Simulation summary

| Compound | Symmetry | Case | experimental value | Functional | Remark | Result |
|---|---|---|---|---|---|---|
| Mn₃Sn | #223 | - | Mn3Sn (P63/mmc): band gap = 0 eV (a metal, no gap) | HSE06 | not the ground state | calculated bandgap energy 0.00 eV |
| ordered GeS₀.₄Se₀.₂Te₀.₄ | #107 | - | - | HSE06 | - | calculated bandgap energy 0.60 eV |
| V₂MoSi₂ | #127 | - | - | PBEsol+SOC | - | calculated bandgap energy 0.00 eV |
| Ti₄ZnRh | #129 | +1.5% uniaxial strain along [110] | - | PBEsol | - | V/N 15.3 Å^3/atom |